(11-20)-oriented CuYOS surface in R3m, #160, 9.5 Å slab by WC -> E_vac − E_CBM 2.52 eV
(010)-oriented BaSnS2 surface in P2_1/c, #14, 6.0 Å slab by DFT (r2SCAN) -> E_vac − E_CBM 1.69 eV